Computed values

tetragonal Ti<sub>4</sub>RhCo (space group P4/mmm, No. 123) was studied in hybrid DFT (HSE06), where its magnetic moment per atom equals 0.10 μB per atom.
Within DFT (PBEsol), a cotunnite lead chloride(001) slab (space group Pnma, No. 62) (5.0 Å film) is found to have a CBM depth below vacuum of 4.92 eV.
Within DFT (PBEsol), the neutral point defect v<sub>Fe</sub> in tetragonal FePd<sub>2</sub>Ni<sub>5</sub> (space group I4/mmm, No. 139) (32-atom cell, from the pure elements) is found to have an E<sub>form</sub> of 2.32 eV.
The point defect Nb<sub>Lu</sub> in M'-lutetium tantalate (1 in 4) was studied in hybrid DFT (HSE06), where its calculated largest gap near E<sub>F</sub> equals 3.528 eV, its calculated ε(lowest unoccupied) − ε(highest occupied) equals 1.611 eV, its net spin magnetic moment per cell equals 2 Bohr magnetons and its highest spin magnetic moment among all atomic sites equals 1.457 Bohr magnetons.